Compound & Symmetry & Functional & Magnetic-ion share of the DMFT DOS at the gap edge where that share is smaller (0 if gapless or if a wide band sets the gap) [%] & Average long-lived magnetic moment of the Fe atoms from DMFT [μB] \\
\hline
Fe7Rh & Im-3m & PBEsol+DMFT at 600 K with a fixed double counting & 0.00 & 2.11 \\